DFT results

Calculations on Mg4Si3GeN8 in P1 with PET-MAD-S 1.6 (machine-learned potential) yield a V/N of 10.9 Å³/atom. Calculations on Pt₂Sn in #139 with SevenNet-l3i5 (machine-learned potential) yield a V/N of 19.8 Å³/atom. With DFT-r2SCAN, we obtain for Zn₂Cd₂SeTe₃ in #5 a V/N of 30.1 Å³/atom. Calculations on InAsO₃ in #160 with DFT-HSE06 yield a V/N of 15.7 Å³/atom.